| crystal | space group | case | functional | strain normal to the (001) plane [%] |
|---|---|---|---|---|
| BaPbTi₂O₆ | P4/mmm, No. 123 | (001) biaxial strain, ε = -1.5% | PBEsol | 1.183 |